| crystal | symmetry | experimental value | theory | formation energy from the elements [eV/atom] |
|---|---|---|---|---|
| tetragonal SiO2 (silicon dioxide) | I4/mcm, No. 140 | SiO2 (low quartz (α-quartz), P3121): formation enthalpy = -910.9 kJ/mol (298 K) | r2SCAN | -2.58 |